When ZrAsSe (P4/nmm, #129) is calculated with r2SCAN, the real part of the dielectric constant at a wavelength of 633 nm is 7.9 and the Im(ε) at 633 nm is 12.

We ran r2SCAN on ordered TiIn0.2Ga0.8 (P4/mmm, #123) and found that its real part of the dielectric constant at a wavelength of 633 nm is 2.6 and its Im(ε) at 633 nm is 18.

When La5PdAg2 (Pbam) is calculated with r2SCAN, the real part of the dielectric constant at a wavelength of 633 nm is -9.2 and the Im(ε) at 633 nm is 18.

We ran r2SCAN+rVV10 on ordered Zr0.25Ti0.75Se2 (R-3m, #166) and found that its real part of the dielectric constant at a wavelength of 633 nm is -1.4 and its Im(ε) at 633 nm is 9.5.

We ran r2SCAN+rVV10 on Cu2PdTe6 (P-31m, #162) and found that its real part of the dielectric constant at a wavelength of 633 nm is -25 and its Im(ε) at 633 nm is 15.

When RuPdZnGa (Pmmm, #47) is calculated with r2SCAN, the real part of the dielectric constant at a wavelength of 633 nm is 1.0 and the Im(ε) at 633 nm is 19.

When La2Ir3Sn (R-3m) is calculated with r2SCAN, the real part of the dielectric constant at a wavelength of 633 nm is -1.5 and the Im(ε) at 633 nm is 22.

When Sr2CaPd6PtB2 (R-3m, #166) is calculated with r2SCAN, the real part of the dielectric constant at a wavelength of 633 nm is -1.7 and the Im(ε) at 633 nm is 17.

We ran r2SCAN on BaCuGa2Si (Imm2, #44) and found that its real part of the dielectric constant at a wavelength of 633 nm is 8.5 and its Im(ε) at 633 nm is 19.

When CuAg5 (Cm, #8) is calculated with r2SCAN, the real part of the dielectric constant at a wavelength of 633 nm is -15 and the Im(ε) at 633 nm is 3.4.

When DyPt2Si2 (I4/mmm) is calculated with r2SCAN, the real part of the dielectric constant at a wavelength of 633 nm is -3.1 and the Im(ε) at 633 nm is 12.

We ran r2SCAN on ScNi2Si2 (P4/nmm, #129) and found that its real part of the dielectric constant at a wavelength of 633 nm is 1.1 and its Im(ε) at 633 nm is 14.

We ran r2SCAN on Ba2Ag2Al3 (C2/m, #12) and found that its real part of the dielectric constant at a wavelength of 633 nm is -4.6 and its Im(ε) at 633 nm is 10.

When BaTiSe3 (C222_1, #20) is calculated with r2SCAN+rVV10, the real part of the dielectric constant at a wavelength of 633 nm is 9.1 and the Im(ε) at 633 nm is 9.6.

We ran r2SCAN on ZrRh4Zn3 (R-3m, #166) and found that its real part of the dielectric constant at a wavelength of 633 nm is 2.8 and its Im(ε) at 633 nm is 22.

When LuFe4Al8 (I4/mmm, #139) is calculated with r2SCAN, the real part of the dielectric constant at a wavelength of 633 nm is 0.12 and the Im(ε) at 633 nm is 17.